Crystal	Symmetry	Method	Remark	Formation energy referenced to the Fm-3m phases of BaSe and PbSe [meV per atom]
cubic Ba3PbSe4	Pm-3m	PBE	doubtful: the cell and its end members may not have kept one structure	16.39